Calculated properties

At the WC level, Pd2In [P63/mmc, no. 194] (at a pressure of 6 GPa) shows a density of states within about 0.2 eV of the Fermi energy of 0.351 states/eV per atom.
According to DFT-LDA, CeB6 [Pm-3m] (remark: doubtful) has a density of states within about 0.2 eV of the Fermi energy of 0.709 states/eV per atom and a spin polarization ratio near the Fermi energy of 56.21 %.
According to GGA-PBEsol, Cu2MgSiO4 [P-3m1] (at 9 GPa) (remark: doubtful) has a density of states within about 0.2 eV of the Fermi energy of 0.259 states/eV per atom.
According to GGA-PBE, NiFe [C2/m, no. 12] has a density of states within about 0.2 eV of the Fermi energy of 0.913 states/eV per atom, an average Fermi velocity of 2.703 10⁵ m/s, a spin polarization ratio near the Fermi energy of -57.14 % and a largest on-site spin moment of 2.534 μ_B. When Fe0.5Ni0.5 (alloy, Fm-3m) is measured, the ordered moment is 2.54 μB (single crystal, for Fe, 300 K, disordered, neutron scattering).
At the GGA-PBEsol level, GdScTe2 [R-3m, no. 166] (+0.8% [1-100] uniaxial strain) (remark: doubtful) shows a density of states within about 0.2 eV of the Fermi energy of 1.030 states/eV per atom and a spin polarization ratio near the Fermi energy of -45.48 %.
According to GGA-PBE, Pd2Ni2AuIn5 [Pm, no. 6] (+2% (001) biaxial strain) (remark: doubtful) has a density of states within about 0.2 eV of the Fermi energy of 0.415 states/eV per atom.
According to r2SCAN meta-GGA, Mo6AlSi [Pm-3, no. 200] has a density of states within about 0.2 eV of the Fermi energy of 0.490 states/eV per atom.
According to WC, Ti4AlGeC2 [P-6m2, no. 187] has a density of states within about 0.2 eV of the Fermi energy of 0.380 states/eV per atom.
At the revPBE level, B19 TiPd [Pmma] (+4.5% uniaxial strain along [010]) shows a density of states within about 0.2 eV of the Fermi energy of 1.426 states/eV per atom and an average Fermi velocity of 2.542 10⁵ m/s.
According to vdW-DF-cx, Co2Ni [Cm, no. 8] (+3% [001] uniaxial strain) has a density of states within about 0.2 eV of the Fermi energy of 0.987 states/eV per atom, a spin polarization ratio near the Fermi energy of -68.76 % and a largest on-site spin moment of 1.629 μ_B.
According to GGA-PBEsol, SiTa [I-4m2, no. 119] has a density of states within about 0.2 eV of the Fermi energy of 0.504 states/eV per atom and an average Fermi velocity of 6.404 10⁵ m/s.
According to MS2, Ge2InBiTe5 [P3m1, no. 156] has a density of states within about 0.2 eV of the Fermi energy of 0.297 states/eV per atom.